Computed values

| Crystal | Symmetry | Theory | Remark | ΔE<sub>f</sub> [eV atom⁻¹] |
|---|---|---|---|---|
| AgSbS | Pnma | DFT (PBEsol) | - | -0.07 |
| CdSrBaP<sub>2</sub> | Cmc2<sub>1</sub>, no. 36 | r2SCAN meta-GGA | - | -1.11 |
| Pb2SnZnTe4 | C2/m | SOGGA | doubtful: it includes the strain energy of another functional's geometry | -0.26 |
| Au<sub>4</sub>NbMg<sub>3</sub> | P4/mmm, no. 123 | SCAN | - | -0.62 |
| Cr<sub>8</sub>VTaHf<sub>2</sub> | P-4m2, no. 115 | MS-B86bl | - | 0.05 |
| Au5GaP | P4/mmm | r2SCAN+rVV10 | - | 0.11 |
| ZrHf<sub>2</sub>Cu<sub>6</sub>As<sub>6</sub> | P-31m, no. 162 | PET-MAD-S 1.6 (machine-learned potential) | - | -0.54 |
| Ca2LaNbO6 | C2/m | HSE06 hybrid DFT | - | -3.15 |
| ordered Ta<sub>0.5</sub>Nb<sub>0.5</sub>Rh<sub>3</sub> | P4/mmm, no. 123 | HSE06 hybrid DFT | doubtful: it includes the strain energy of another functional's geometry | -0.76 |
| barium orthostannate (Ba<sub>2</sub>SnO<sub>4</sub>) | Fddd, no. 70 | MACE-MPA-0 (machine-learned potential) | - | -2.40 |
| Cu<sub>2</sub>GeO<sub>3</sub> | Imm2, no. 44 | r2SCAN meta-GGA | - | -0.97 |
| ordered Hg<sub>0.6</sub>Cd<sub>0.4</sub>S | R3m, no. 160 | vdW-DF-C09 | doubtful: it includes the strain energy of another functional's geometry | -0.44 |
| AgCu2AsTe3S | Cm | HSE06 hybrid DFT | doubtful: it includes the strain energy of another functional's geometry | -0.13 |
| NbSi2C3 | P3m1 | r2SCAN meta-GGA | - | -0.16 |
| CdCu<sub>2</sub>SiSe<sub>2</sub>Te<sub>2</sub> | Fmm2, no. 42 | DFT (PBEsol) | - | -0.22 |
| K2CdCl2Br2 | I4/mmm | HSE06 hybrid DFT | doubtful: it includes the strain energy of another functional's geometry | -1.62 |
| NiCaSi<sub>2</sub> | Cmcm, no. 63 | HSE06 hybrid DFT | - | -0.57 |
| BiAcK<sub>2</sub>S<sub>4</sub> | P2/m, no. 10 | DFT (PBEsol) | - | -1.36 |
| Y<sub>4</sub>GeSe<sub>3</sub> | P2/c, no. 13 | SevenNet-0 (machine-learned potential) | - | -1.65 |
| VWO<sub>4</sub> | I4<sub>1</sub>md, no. 109 | DFT (PBEsol) | - | -2.25 |
| lutetium oxysulfide (Lu<sub>2</sub>O<sub>2</sub>S) | P-3m1, no. 164 | MACE-MPA-0 (machine-learned potential) | - | -3.36 |
| ordered AlI<sub>0.5</sub>Br<sub>0.5</sub> | C2/m, no. 12 | PET-OMAD-S+D3(BJ) (machine-learned potential) | - | -0.48 |
| TiWAl6 | C2/m | revTPSS | doubtful: it includes the strain energy of another functional's geometry | -0.30 |
| CuZr<sub>3</sub>P | Cmcm, no. 63 | DFT (PBEsol) | - | -0.64 |
| Ti<sub>5</sub>TeS<sub>3</sub> | Cm, no. 8 | DFT (PBEsol) | - | -1.22 |
| ZnLi<sub>2</sub>SiSe<sub>2</sub>Te<sub>2</sub> | C2, no. 5 | HSE06 hybrid DFT | - | -0.78 |
| Ge<sub>3</sub>SSe<sub>2</sub>Te<sub>3</sub> | P3m1, no. 156 | rev-vdW-DF2 | - | -0.04 |
| NbNaS<sub>2</sub> | P-6m2, no. 187 | HSE06 hybrid DFT | - | -1.38 |
| Sn<sub>4</sub>SO<sub>7</sub> | R3, no. 146 | HSE06 hybrid DFT | doubtful: it includes the strain energy of another functional's geometry | -1.28 |
| Al<sub>2</sub>Co<sub>4</sub>RuCr | R-3m, no. 166 | DFT (PBEsol) | - | -0.17 |
| Ni<sub>3</sub>Co<sub>2</sub>Hf<sub>3</sub> | P-62m, no. 189 | MS-B86bl | - | -0.37 |
| ScKSSe | R3m, no. 160 | DFT-LDA | - | -1.92 |